Q: What does r²SCAN give for the (001) face of InNi₂SbZr₂ (I4̄2d) (outermost layer 2 Ni, subsurface Zr₂InSb, from the bulk band edges)?
A: The ionization potential is 4.48 eV.

Q: What does r²SCAN+U give for the (100) face of O₂₀V₅W₃ (P1) (outermost layer half a plane of O, subsurface V₂W₂ and, on the other side, outermost layer half a plane of O, subsurface V₃W)?
A: The average surface formation energy is 0.37 J/m² and the mean tensile surface stress τ (in-plane average) is 2.3 N/m.

Task: estimate the DD-RSH-CAM result for Ni on Cu's site in Cu2AlBS4 (I-4) (site 2c at 0 0.5 0.25).
Answer: (+/0) level relative to the valence band maximum 1.75 eV and donor ionization energy (+/0) 1.83 eV

Task: estimate the HSE result for a nickel dopant on a zinc site in BeN₄Si₂Zn (I4̄).
Answer: (+/0) level relative to the valence band maximum 1.06 eV, donor ionization energy (+/0) 3.72 eV, acceptor ionization energy (0/−) 3.59 eV and (0/−) level's depth below the conduction band minimum 1.20 eV

Task: estimate the r²SCAN with HSE06 band edges result for a gallium dopant on a germanium site in B20 GeRu.
Answer: acceptor ionization energy (0/−) 0.01 eV and (0/−) level's depth below the conduction band minimum 0.60 eV

Q: What does r²SCAN with HSE06 band edges give for a chromium dopant on a calcium site in cubic Ca₂Ge?
A: The ZPL of the conduction-band-to-defect transition (initial charge state +1) is 0.61 eV, the relaxation energy E_rel (electron capture, initial charge +1) is 0.17 eV, the mean energy of the phonons coupled to electron capture by a center of charge +1 is 19 meV, the lower-bound Huang-Rhys factor for capture of an electron by the defect with charge +1 is 9.1, the classical activation energy for non-radiative electron capture by a centre of charge +1 is 0.29 eV and the vertical emission energy for radiative electron capture by the +1 state is 0.45 eV.

Q: What does r²SCAN give for the (010) face of Ba₃CaO₉Sb₂ (C2/c) (outermost layer Ba₂O₂ (out of Ba₂Sb₂O₂), subsurface 2 O, 2 Sb (out of Ba₂Sb₂O₂) and 4 O, from the bulk band edges)?
A: The ionization potential is 4.88 eV.

Task: estimate the r²SCAN with HSE06 band edges result for a vacant aluminum site in AlLa₃S₇Zn (P6₃) (in the growth that favours it most) (remark: further charges may be stable).
Answer: formation energy at the VBM for charge state -3 7.53 eV

Q: What does r²SCAN with HSE06 band edges give for a native oxygen interstitial in Ag₃BiO₃ (I4₁) (in equilibrium with the phases into which the crystal would decompose) (remark: further charges may be stable)?
A: The formation energy ΔE_f with the Fermi level at the center of the bandgap is 1.10 eV.

Q: What does r²SCAN with HSE06 band edges give for a selenium dopant on a phosphorus site in P₁₄SnZn (Pnma) (site 8d at 0.14 0.05 0.12)?
A: The ZPL energy for hole capture by the 0 charge state is 1.33 eV, the Franck-Condon shift d_FC for capture of a hole by a center of charge 0 is 0.55 eV, the mean phonon energy of the q → q + 1 hole-capture transition with q = 0 is 19 meV, the lower limit of the Huang-Rhys parameter for hole capture at q = 0 is 29.3, the classical barrier height E_b for nonradiative h⁺ capture at q = 0 is 0.28 eV and the peak photon energy emitted if hole capture by the 0 charge state is radiative is 0.78 eV.

Task: estimate the r²SCAN with HSE06 band edges result for a vacant nitrogen site in orthorhombic GeMgN₂ (site 4a at 0.1 0.14 0.41).
Answer: (3+/2+) level relative to the valence band maximum 0.42 eV, (3+/2+) level's depth below the conduction band minimum 3.72 eV, (2+/+) level relative to the valence band maximum 0.52 eV, (2+/+) level's depth below the conduction band minimum 3.62 eV, (+/0) level relative to the valence band maximum 2.77 eV and donor ionization energy (+/0) 1.38 eV

Q: What does r²SCAN give for Sn on Hf's site next to Ti on Hf's site in monoclinic HfO2 (P21/c)?
A: The binding energy E_b for (Sn_Hf–Ti_Hf)[0] formed from Sn_Hf[0] + Ti_Hf[0] (positive means attraction) is 0.04 eV, the binding energy E_b for (Sn_Hf–Ti_Hf)[−] formed from Sn_Hf[0] + Ti_Hf[−] (positive means attraction) is 0.06 eV and the binding energy E_b for (Sn_Hf–Ti_Hf)[3−] formed from Sn_Hf[2−] + Ti_Hf[−] (positive means attraction) is -0.15 eV.